First-principles data

We ran transition-state theory on rev-vdW-DF2//r2SCAN+rVV10 (no better than guessing on published processes) on the initial uptake of bis(ethylcyclopentadienyl)ruthenium after the inhibitor acetic acid (100 Pa; a layer with a one-molecule gap in each cell wherever it stays) on clean Ru(0001) surface versus an a-TiO<sub>2</sub> surface with 4.1 OH groups per nm² (precursor at 10 Pa) (remark: this method missed its lab check on sticking probabilities; first steps on ideal surfaces, not a film's selectivity; one patch of a glass that a learned potential made; this approach missed its lab check on selectivity; uptake on Ru(0001) is rough; uptake on TiO2 is rough) and found that its log10(R_Ru(0001)/R_TiO<sub>2</sub>) for uptake at 150 °C is 7.6, its log10(R_Ru(0001)/R_TiO<sub>2</sub>) for uptake at 250 °C is 6.6 and its log10(R_Ru(0001)/R_TiO<sub>2</sub>) for uptake at 350 °C is 5.3.